crystal & symmetry & case & functional & remark & result \\
\hline
Ba2Ti4O9F2 & C2/m & Cl on O's site, site 2a at 0 0 0 & r2SCAN with HSE06 band edges & further charges may be stable & unpaired electron count at charge +1 0.00; unpaired electron count at charge 0 1 \\
tetragonal KBH$_{4}$ & - & substitutional Ba impurity at the K site & r2SCAN with HSE06 band edges & - & unpaired electron count at charge +1 0.00; unpaired electron count at charge 0 1 \\
6H-ZnS & P63mc & Cu on Zn's site, site 2b at 1/3 2/3 0.83 & r2SCAN with HSE06 band edges & further charges may be stable & unpaired electron count at charge 0 1; unpaired electron count at charge -1 0.00 \\
ZnSiAsP & I212121 & As vacancy & r2SCAN with HSE06 band edges & - & unpaired electron count at charge +1 0.00; unpaired electron count at charge 0 1; unpaired electron count at charge -1 0.00 \\
La$_{3}$AlO$_{6}$ & No. 36 & substitutional Mg impurity at the Al site & r2SCAN with HSE06 band edges & - & unpaired electron count at charge +1 0.00; unpaired electron count at charge 0 1; unpaired electron count at charge -1 0.00 \\
InAlP$_{2}$ & No. 122 & substitutional Sn impurity at the In site & r2SCAN with HSE06 band edges & further charges may be stable & unpaired electron count at charge +1 0.00; unpaired electron count at charge 0 1 \\
Zn$_{2}$GeSiN$_{4}$ & No. 4 & vacant Ge site & r2SCAN with HSE06 band edges & - & unpaired electron count at charge -4 0.00 \\
SrBe$_{3}$O$_{4}$ & No. 190 & substitutional C impurity at the O site, 2d site at (2/3, 1/3, 0.25) & r2SCAN with HSE06 band edges & further charges may be stable & unpaired electron count at charge +4 0.00; unpaired electron count at charge +3 1; unpaired electron count at charge +2 0.00; unpaired electron count at charge 0 2; unpaired electron count at charge -1 1; unpaired electron count at charge -2 0.00 \\
K2LiGaF6 & Fm-3m & interstitial F & r2SCAN with HSE06 band edges & - & unpaired electron count at charge +1 0.00; unpaired electron count at charge 0 1; unpaired electron count at charge -1 0.00 \\
scheelite-type YVO4 & I41/a & Mg on Y's site & r2SCAN with HSE06 band edges & further charges may be stable & unpaired electron count at charge 0 1; unpaired electron count at charge -1 0.00 \\
Rb$_{3}$PdH$_{5}$ & No. 127 & Li interstitial & r2SCAN with HSE06 band edges & further charges may be stable & unpaired electron count at charge +1 0.00; unpaired electron count at charge 0 1 \\
Na$_{4}$AgF$_{5}$ & No. 71 & substitutional Cd impurity at the Ag site & r2SCAN with HSE06 band edges & further charges may be stable & unpaired electron count at charge +1 0.00; unpaired electron count at charge 0 1 \\
CaIn$_{2}$O$_{4}$ & No. 227 & vacant O site & r2SCAN with HSE06 band edges & further charges may be stable & unpaired electron count at charge +2 0.00; unpaired electron count at charge +1 1; unpaired electron count at charge 0 0.00 \\
GeS2 & P42/nmc & Ge vacancy & r2SCAN+rVV10 with HSE06 band edges & - & unpaired electron count at charge +1 1; unpaired electron count at charge 0 0.00; unpaired electron count at charge -1 1; unpaired electron count at charge -2 0.00 \\
BiSnBS$_{4}$ & No. 4 & substitutional Si impurity at the B site & r2SCAN+rVV10 with HSE06 band edges & - & unpaired electron count at charge +1 0.00; unpaired electron count at charge 0 1; unpaired electron count at charge -1 0.00 \\
scheelite-type ScVO$_{4}$ & - & substitutional Fe impurity at the Sc site & r2SCAN with HSE06 band edges & further charges may be stable & unpaired electron count at charge +2 3; unpaired electron count at charge 0 5; unpaired electron count at charge -1 4 \\
SbP$_{5}$O$_{14}$ & No. 62 & Li interstitial & r2SCAN with HSE06 band edges & further charges may be stable & unpaired electron count at charge +1 0.00; unpaired electron count at charge 0 1 \\
Ba2Si & Pnma & C on Si's site & r2SCAN with HSE06 band edges & further charges may be stable & unpaired electron count at charge +2 2; unpaired electron count at charge +1 1 \\
KB$_{21}$H$_{18}$ & No. 5 & vacant H site, 4c position, (x, y, z) = (0.24, 0.78, 0.23) & r2SCAN with HSE06 band edges & - & unpaired electron count at charge +1 0.00; unpaired electron count at charge 0 1; unpaired electron count at charge -1 0.00 \\
BaTa$_{6}$O$_{16}$ & No. 38 & vacant O site, Wyckoff position 2a (0, 0, 0.19) & r2SCAN with HSE06 band edges & further charges may be stable; By its imaginary polar vibration the perfect crystal would distort at 0 K, and these numbers are for the undistorted form & unpaired electron count at charge +2 0.00; unpaired electron count at charge +1 1 \\
m-LaNbO$_{4}$ & - & substitutional Mg impurity at the La site & r2SCAN with HSE06 band edges & - & unpaired electron count at charge +3 0.00; unpaired electron count at charge +2 1; unpaired electron count at charge +1 0.00; unpaired electron count at charge -1 0.00 \\
HgCd$_{2}$Te$_{3}$ & No. 36 & interstitial Cd & r2SCAN+rVV10 with HSE06 band edges & further charges may be stable & unpaired electron count at charge +2 0.00; unpaired electron count at charge +1 1 \\
BaGeSiS4 & P21/m & K on Ba's site & r2SCAN+rVV10 with HSE06 band edges & further charges may be stable & unpaired electron count at charge 0 1; unpaired electron count at charge -1 0.00 \\
chalcopyrite CuAlS2 & I-42d & Mg on Al's site & r2SCAN with HSE06 band edges & - & unpaired electron count at charge 0 1; unpaired electron count at charge -1 0.00 \\
Al$_{2}$MoO$_{6}$ & No. 136 & interstitial Al & r2SCAN with HSE06 band edges & further charges may be stable & unpaired electron count at charge +3 0.00; unpaired electron count at charge +2 1 \\
brownmillerite Ca$_{2}$Al$_{2}$O$_{5}$ & - & antisite Ca on the Al sublattice, Wyckoff position 4a (0, 0, 0.49) & r2SCAN with HSE06 band edges & further charges may be stable & unpaired electron count at charge 0 1; unpaired electron count at charge -1 0.00 \\
Sb$_{2}$S$_{3}$ & No. 12 & vacant S site, on the 4i (0.43, 0, 0.15) site & r2SCAN+rVV10 with HSE06 band edges & further charges may be stable & unpaired electron count at charge +2 0.00; unpaired electron count at charge +1 1; unpaired electron count at charge 0 0.00; unpaired electron count at charge -2 0.00 \\
SrNiF$_{6}$ & No. 166 & vacant Ni site & r2SCAN with HSE06 band edges & further charges may be stable & unpaired electron count at charge +1 1; unpaired electron count at charge 0 4; unpaired electron count at charge -1 1; unpaired electron count at charge -2 0.00; unpaired electron count at charge -4 0.00 \\
Mg$_{2}$SiO$_{4}$ & No. 36 & vacant Mg site, Wyckoff position 4a (0, 0.36, 0.17) & r2SCAN with HSE06 band edges & - & unpaired electron count at charge -1 1; unpaired electron count at charge -2 0.00 \\
AlVO$_{4}$ & No. 12 & interstitial vanadium & r2SCAN with HSE06 band edges & further charges may be stable & unpaired electron count at charge +5 0.00; unpaired electron count at charge +4 1; unpaired electron count at charge +3 2; unpaired electron count at charge +2 3; unpaired electron count at charge +1 4; unpaired electron count at charge 0 3 \\
TiSnO$_{3}$ & No. 87 & vacant O site, 8h position, fractional coordinates 0.05, 0.76, 0 & r2SCAN+rVV10 with HSE06 band edges & further charges may be stable; By its imaginary polar vibration the perfect crystal would distort at 0 K, and these numbers are for the undistorted form & unpaired electron count at charge +2 0.00; unpaired electron count at charge +1 1; unpaired electron count at charge 0 0.00 \\
CuInTe$_{2}$ & No. 122 & antisite Te on the In sublattice & r2SCAN+rVV10 with HSE06 band edges & - & unpaired electron count at charge +1 0.00; unpaired electron count at charge 0 1; unpaired electron count at charge -1 0.00 \\